With evGW0@r2SCAN, we obtain for K2GeI4 [Fmmm] a calculated energy band gap of 1.29 eV. Calculations on Yb-site Zr (ZrYb) (20-fold site) in intermetallic YbCuAl2 [C2/m, #12] (site fraction 1/9) with N12 yield an electronic DOS in a window of about ±0.4 eV centered on the Fermi energy of 0.442 states/eV per atom. Calculations on Hf3AlP [Cmcm] with MS-B86bl (remark: doubtful: it includes the strain energy of another functional's geometry) yield an enthalpy of formation of -0.63 eV per atom. With PET-OMAD-S (machine-learned potential), we obtain for the (110) face of intermetallic BaYAg2 [P4/mmm, #123] (10.6 Å slab) a surface energy of 0.56 J/m². Calculations on neutral antisite Sc on the Ba sublattice (ScBa) in intermetallic BaSc2Pt2 [I4/mmm, #139] (25-site supercell, all Δμ = 0 relative to the elemental phases) with SG4 (remark: doubtful: it includes the strain energy of another functional's geometry) yield a formation energy E_f of 0.91 eV. Calculations on LaScPt2Ge2 [P-3m1] with GGA-PBEsol yield an electronic DOS in a window of about ±0.2 eV centered on the Fermi energy of 0.388 states/eV per atom. Calculations on a thin (0001)-oriented layer of intermetallic Mg3YCu3 (~9 Å thick, indexed on the ordered crystal's axes, outermost Mg replaced by Cd) with r²SCAN yield an electronic DOS in a window of about ±0.2 eV centered on the Fermi energy of 0.519 states/eV per atom. Calculations on YSiTe3 [P-31m, #162] with MACE-MPA-0+D3(BJ) (machine-learned potential) (remark: without LO-TO splitting) yield a highest-frequency Γ mode without LO–TO splitting of 499 cm⁻¹. Calculations on HfTe2Cl2 [C2/m, #12] with r²SCAN yield a calculated energy band gap of 0.00 eV. With HSE, we obtain for the barium calcium tantalum oxide Ba2CaTaO6 [C2/m, #12] a calculated energy band gap of 0.00 eV. With HSE, we obtain for the scandium hafnium nitride ScHf4N4 [I4/m, #87] a calculated energy band gap of 0.00 eV. With r²SCAN, we obtain for the hafnium tantalum nitride HfTaN [P4/nmm, #129] an a-axis lattice constant of 3.306 Å, a mass per unit volume of 14.67 g/cm3, a ⟨dNN⟩ of 2.155 Å and an average nearest-neighbor distance for tantalum atoms of 2.143 Å. With HSE, we obtain for a neutral vacancy on the O sublattice (VO) (next to 4 Mg and 2 Mn) in magnesium chromium manganese oxide Mg6CrMnO8 [P4/mmm, #123] (32-site supercell, all Δμ = 0 relative to the elemental phases) (remark: doubtful: it includes the strain energy of another functional's geometry) a formation energy E_f of 6.12 eV. Calculations on a sheet of As [P-3m1] (2 layers) with OFR2 yield an E_vac − E_CBM of 4.03 eV. With r²SCAN, we obtain for the (110) face of intermetallic FeCoNi4 [Pmm2, #25] (6.0 Å slab) a WF of 4.97 eV. With rev-vdW-DF2, we obtain for a sheet of Ta2Mo3S10 [Cm] (2 layers) a WF of 6.00 eV. With HISS, we obtain for the (110) face of intermetallic MgY2Ag [P4/mmm, #123] (10.4 Å slab) a calculated energy band gap of 0.00 eV. With GGA-PBEsol, we obtain for CsRbF4 [Cmmm] an electronic DOS in a window of about ±0.4 eV centered on the Fermi energy of 0.622 states/eV per atom, a G_VRH of 12.96 GPa, a Young's modulus E in the Hill approximation of 32.42 GPa, a ΔH_mix relative to CsF2 (I4/mmm) and RbF2 (I4/mmm) of 4.852 meV/atom, a Poisson's ratio (Voigt–Reuss–Hill average) of 0.251 and a vL (polycrystal) of 3.052 km/s. With GAM, we obtain for the calcium titanium oxide CaTi2O4 [Cmcm, #63] an electronic DOS in a window of about ±0.4 eV centered on the Fermi energy of 0.476 states/eV per atom. Calculations on the (100) face of ordered In0.5Ga0.25Al0.25Te [I-42m, #121] (16.6 Å slab) with HISS (remark: doubtful: the cells may differ in a second way, such as a distortion that only some of them made, so their differences needn't come from the stated change) yield a calculated minimum direct energy gap of 0.827 eV. With r2SCAN+D3(BJ)-ATM, we obtain for Te substituting for Se (next to 1 Cd and 3 Hg) in Cd2HgSSe2 [P3m1] (1 in 8) an energy of substitution of 0.36 eV. Calculations on intermetallic NiAgBi2 [P-3m1, #164] with GGA-PBEsol yield an electronic DOS in a window of about ±0.2 eV centered on the Fermi energy of 0.409 states/eV per atom, an avg. Fermi velocity vF of 6.926 10⁵ m/s, a G_VRH of 27.89 GPa, a Young's modulus E in the Hill approximation of 75.29 GPa, an elastic modulus C11 of 121.6 GPa and an elastic modulus C12 of 71.55 GPa. With HSE, we obtain for Ti-site Zr (ZrTi) in intermetallic Ti2WAl [Fm-3m, #225] (site fraction 1/16) an energy of substitution of 0.49 eV. With PET-OMat-S (machine-learned potential), we obtain for Sr4Sb2N [I4/mmm, #139] a lowest zone-center optical phonon frequency (negative if imaginary) of 65.37 cm⁻¹.